Computed values

Crystal & Space group & System & Functional & Average of the 15 shortest interatomic distances from the doping site [angstrom] & Change in average atomic volume [%] \\
\hline
RbCOF3 & P2_1/c, #14 & calcium incorporated on the rubidium sublattice (CaRb), with 12.5% calcium & DFT-PBEsol & 3.028 & 4.694 \\